Calculated properties

With r2SCAN+rVV10, we obtain for the band of the Si-O stretch of OH bonded to Si (mixed with the motion of the slab's own bonds; bend of OH bonded to Si; 3 modes per cell) at the reacting site after the step Hf-O-H* + HfCl4 → Hf-O-HfCl3* + HCl (earlier: HfCl4 binds at O-H and loses Cl as HCl, then H2O replaces the grafted group's Cl with OH, releasing HCl (three times)) on α-cristobalite SiO2(101) with 4.9 single silanols per nm² (1.6 nm² cell) (remark: such values missed their lab check in r2SCAN+rVV10; the product may have lower forms) a lowest harmonic normal-mode frequency within the band of 952 1/cm, a highest harmonic frequency in the band of 997 1/cm, a harmonic infrared absorption frequency for surface-normal polarisation of 959 1/cm and a band position (harmonic, electric vector parallel to the surface) of 965 1/cm. Calculations on the band of the rock of NH2 bonded to Si (the higher in wavenumber of 2 such; 4 modes per cell) at the reacting site after the step N-H* + MoCl5 → N-MoCl4* + HCl on β-Si3N4(0001) (NH2: 6.0 nm⁻², NH: 6.0 nm⁻²) (1.5 nm² cell) with r2SCAN+rVV10 (remark: such values missed their lab check in r2SCAN+rVV10; the product may have lower forms) yield a lowest harmonic normal-mode frequency within the band of 840 1/cm and a highest harmonic frequency in the band of 910 1/cm.